Calculated properties

According to r2SCAN+rVV10, strontium-doped tetragonal ZrO2 (space group P42/nmc) with Sr on 3.12% of its cation sites and compensating vacancies on 1.56% of its O sites (clamped to the polar phase's (111) plane at +3% biaxial strain, in its own lowest orientation, one quasi-random Zr31SrO63 cell) (remark: this method missed its lab check; the tetragonal cell is distorted, and is tetragonal only on average) has an ε_r^S (static, mean) of 27.8, a static κ normal to the film at fixed strain, fourfold axis about 55° off the film normal of 26.1, a lowest principal static κ at fixed strain of 20.5, an intermediate principal value of the clamped static dielectric tensor of 26.9 and a largest principal static ε_r at constant strain of 36.0.